Computed values

compound  system  theory  remark  result
Si(100)-(2×1) slab fully F-capped at the dimers, one F per dimer atom  etch step (*Si)2(*SiF)Si• + ClF3(g) → (*Si)2(*SiF)SiF + ClF2(g) (the dangling bond taking F from ClF3), 1.18 nm² surface cell  r2SCAN+rVV10  a structure isn't fully relaxed; other bonds change too  ZPE(separated products) − ZPE(separated reactants) -0.03 eV
Si(001) 2×1 surface without co-adsorbates  reaction SiH2* → SiH* + H* (decomposition of an adsorbed fragment; the group's H moves to a surface Si atom that is two bonds from its site) bridging the two atoms of one dimer (Si and Ge), 2.36 nm² surface cell  r2SCAN+rVV10  the path was followed in a higher electronic state  zero-point vibrational energy (ZPVE) correction to the reaction energy -0.02 eV